Calculated properties

With r2SCAN meta-GGA, we obtain for dysprosium orthotantalate [#13] (remark: not the ground state) a magnetic moment per atom of 0.83 μB per atom.

Calculations on the (100) surface of Sr2FeO3Cl [P4/nmm] (7.7 Å film) with DFT (PBEsol) (remark: not the ground state; doubtful: differences from other cells or methods may come from unequal k-meshes, smearings or other settings) yield a largest atomic spin magnetic moment of 3.310 Bohr magnetons.

With rSCAN, we obtain for Sn2Ge2S3Te [Pm] a hole effective mass (harmonic mean over directions) of 0.602 m₀.

With r2SCAN meta-GGA, we obtain for marcasite-type nickel diarsenide an electronic density of states near the Fermi level (within about 0.2 eV) of 0.375 states/eV per atom.

Calculations on the cesium thallium indium iodide Cs$_4$Tl$_3$InI$_8$ [#164] with PET-OMAD-S (machine-learned potential) yield an average volume per atom of 47.2 A^3/atom.

With r2SCAN meta-GGA, we obtain for the lanthanum yttrium aluminum oxide LaYAl$_2$O$_6$ [#155] (remark: doubtful) a hole effective mass (harmonic mean over directions) of 1.028 m₀.

With r2SCAN meta-GGA, we obtain for the niobium hafnium oxide Nb$_3$HfO$_8$ [#71] an E$_f$ of -2.99 eV per atom.

Calculations on lithium orthogermanate [#63] with SevenNet-0+D3(BJ) (machine-learned potential) yield an E$_f$ of -2.11 eV per atom.

With DFT-LDA, we obtain for caesium hexafluoroplatinate(IV) [#225] a conduction-band effective mass of 2.04 m₀.

Calculations on C substituting for N (site 6 of 6) in Al5GaN6 [P3m1] (1 in 24) with r2SCAN meta-GGA (remark: doubtful) yield a net μ$_{spin}$ per cell of 0.999 Bohr magnetons.

Calculations on a thin (110)-oriented layer of Ru-Ni compound RuNi (thickness ≈ 9 Å, indexed as {100} in the underlying cubic cell, Al substituted for the outermost Ru) with PW91 yield a theoretical bandgap of 0.00 eV.

With DFT (PBEsol), we obtain for Cs$_3$RbBr$_2$I$_2$ [#107] a conduction-band effective mass of 0.29 m₀.

Calculations on the (001) face of zirconium titanate [#4] (film thickness 15.4 Å) with DFT (PBE) yield a VBM depth below vacuum of 4.25 eV.

Calculations on the gallium aluminum phosphide GaAl$_4$P$_5$ [#44] with PET-OMAD-S+D3(BJ) (machine-learned potential) yield an average volume per atom of 19.9 A^3/atom.

Calculations on LaSH [P4/nmm] with PET-OMat-S (machine-learned potential) yield an E$_f$ of -1.59 eV per atom.

With DFT (PBE), we obtain for a neutral Hg vacancy (2-fold site) in cadmium mercury telluride CdHgTe$_2$ [#1] (24-atom simulation cell) a theoretical largest E$_g$ near the Fermi energy of 0.661 eV and a theoretical energy separation between the highest filled and lowest empty states of 0.661 eV.

With HSE06 hybrid DFT, we obtain for the magnesium zinc oxide Mg$_2$ZnO$_3$ [#139] (biaxially strained by +0.75% in the (001) plane) a theoretical largest E$_g$ near the Fermi energy of 4.248 eV and a theoretical energy separation between the highest filled and lowest empty states of 4.248 eV.

With SevenNet-l3i5 (machine-learned potential), we obtain for the tin lead telluride SnPb$_3$Te$_4$ [#221] a G$_{VRH}$ of 21.76 GPa, an isotropic Young's modulus in the Voigt–Reuss–Hill (VRH) scheme of 55.00 GPa, a highest zone-center phonon frequency of the computed cell of 68.22 1/cm, a Poisson's ratio (Hill) of 0.264, a longitudinal wave speed c$_L$ in a polycrystal of 3.017 km s⁻¹ and an aggregate shear-wave velocity V$_S$ of 1.709 km s⁻¹.

Calculations on bismuth(III) oxyiodide [#62] with DFT (PBEsol) yield an E$_f$ of -1.02 eV per atom.

With DFT (PBEsol), we obtain for neutral interstitial C in magnesite (magnesium carbonate) (30-atom simulation cell) a maximum displacement of a host atom from its unrelaxed position of 0.668 angstrom.

Calculations on dipalladium silicide [#139] (biaxially strained by +1.5% in the (001) plane) with PW91 yield an electronic density of states near the Fermi level (within about 0.4 eV) of 0.419 states/eV per atom.

With r2SCAN meta-GGA, we obtain for Li$_4$Si$_2$PN$_3$ [#38] (remark: doubtful: it includes the strain energy of another functional's geometry) an E$_f$ of -0.36 eV per atom.

Calculations on a neutral Te vacancy in InTe [Fm-3m] (32-atom cell) with r2SCAN meta-GGA yield an electronic density of states near the Fermi level (within about 0.4 eV) of 0.381 states/eV per atom.

Calculations on Sc2AlGaO6 [R3] with DFT (PBEsol) yield a G$_{VRH}$ of 87.45 GPa, an isotropic Young's modulus in the Voigt–Reuss–Hill (VRH) scheme of 227.3 GPa, a highest zone-center phonon frequency of the computed cell of 664.9 1/cm, a ΔE$_{mix}$ vs. R3c ScAlO$_3$ and R3c ScGaO$_3$ of 4.624 meV per atom, a Poisson's ratio (Hill) of 0.300 and a longitudinal wave speed c$_L$ in a polycrystal of 8.151 km s⁻¹.